Calculated properties

Crystal  Symmetry  System  Method  Remark  ΔH<sub>f</sub> [eV per atom]
C1 Cr3  Pnma, No. 62  -  PET-OMat-S (machine-learned potential)  -  -0.13
Ge6 Mo1 V2  C222, No. 21  -  HSE06 hybrid DFT  -  -0.16
Au1 Ba2 P3 Pd4  P-4m2, No. 115  -  GGA-PBEsol  -  -0.70
Ag1 Al1 Cd2 S4  Ama2, No. 40  -  r2SCAN meta-GGA  -  -0.79
Hf2 N5 Ti3  I4/mmm, No. 139  -  SevenNet-0 (machine-learned potential)  -  -1.79
Co1 Ni1 Pd2 Si4  Pm, No. 6  -  GGA-PBEsol  -  -0.60
hexagonal yttrium disilicide  -  -  BLYP  -  -0.34
Pt2 S3 Se3 Ti1  Cm, No. 8  -  SOGGA  doubtful: it includes the strain energy of another functional's geometry  -0.63
O3 Pb1 Zn1  R32, No. 155  R32-ordered, unlike-pair fraction 57%  GGA-PBEsol  -  -1.10
Hf8Ru3Pd  P4/mmm  -  GGA-PBEsol  -  -0.46
In1 Mn4 Ti1  F-43m, No. 216  -  HSE06 hybrid DFT  doubtful: it includes the strain energy of another functional's geometry  0.07
CaLaFe4Ge4  P4/mmm  -  HSE06 hybrid DFT  doubtful: the cell isn't fully relaxed  -0.35
As2 C3 Ta5  R-3m, No. 166  -  r2SCAN+SOC  doubtful: it includes the strain energy of another functional's geometry  -0.65
TiSn4  Cmmm  -  rVV10  -  -0.12
Co3 Fe1 Sc4  P4/mmm, No. 123  -  GGA-PBEsol  -  -0.29
Al1 Cu7  Fm-3m, No. 225  -  r2SCAN meta-GGA  -  -0.09
RuPt3Ni4Ge4  P3m1  -  GGA-PBEsol  -  -0.24
Ba1 Ca1 P2 Zn1  Cmc2<sub>1</sub>, No. 36  -  PET-OMat-S (machine-learned potential)  -  -0.98
Ca1 Ga1 Ir1 Sn1  Cmc2<sub>1</sub>, No. 36  -  HSE06 hybrid DFT  -  -0.65
Cr1 Tl1  Fd-3m, No. 227  -  WC  -  0.75
Au1 S3 Sr1 Y1  P2<sub>1</sub>/m, No. 11  -  GGA-PBEsol  -  -1.61
Ge2Te  Cmcm  -  r2SCAN meta-GGA  doubtful: it includes the strain energy of another functional's geometry  0.00
Ag2 Cu1 In2 Pt1  P3m1, No. 156  -  revTPSS  doubtful: it includes the strain energy of another functional's geometry  -0.12
Fe2MnPd  Fm-3m  -  rVV10  -  0.23